Calculations on Bi5CuS8 (C2) with r²SCAN yield an elastic constant (C44) of 14.0 GPa, an elastic constant (C55) of 25.1 GPa, an elastic constant (C66) of 36.4 GPa, an elastic constant (C15) of -7.5 GPa, an elastic constant (C25) of -3.6 GPa and an elastic constant (C35) of -4.5 GPa.
Calculations on CdSb2 (I4_122) (at a temperature of 600 K) with r²SCAN+rVV10 yield a cubic forces at classical thermal displacements percent of harmonic of 28, a four phonon percent of heat carrying phonons scattering of 24 and a tunnelling percent of conductivity of 15.
With r²SCAN+rVV10 and r²SCAN, we obtain for Ca5SnTe6 (C2/m) a strongest infrared line of 161 cm-1, a strongest infrared line's intensity of 820 km/mol, a total infrared intensity of 3520 km/mol and a highest polar longitudinal frequency of 221 cm-1.
With r²SCAN+U and HSE06, we obtain for RbMnO2 (P-1) a strongest infrared line of 470 cm-1, a strongest infrared line's intensity of 739 km/mol, a total infrared intensity of 2054 km/mol and a highest polar longitudinal frequency of 693 cm-1.